Computed values

Task: estimate the SevenNet-l3i5 (machine-learned potential) result for IrPtNi2Si2 [P4mm].
Answer: bulk modulus K 264 GPa

Q: What does vdW-DF2 give for AgTlS [P4/nmm]?
A: The bulk modulus K is 27 GPa.

Task: estimate the DFT-PBEsol result for Ga3BP3Sb [Amm2].
Answer: bulk modulus K 86 GPa

Q: What does DFT-HSE06 give for ZrIr2Pd [P4/mmm]?
A: The bulk modulus K is 261 GPa.

Task: estimate the DFT-r2SCAN result for MoPtGe [P21/m].
Answer: bulk modulus K 205 GPa

Task: estimate the DFT-HSE06 result for AlRuAs [P4/nmm].
Answer: bulk modulus K 154 GPa

Q: What does DFT-r2SCAN give for AuPd2 [Immm]?
A: The bulk modulus K is 174 GPa.

In the lab, InN (Fm-3m) shows a bulk modulus of 170 GPa (rocksalt).
Q: What does DFT-r2SCAN give for rock-salt InN [Fm-3m]?
A: The bulk modulus K is 186 GPa.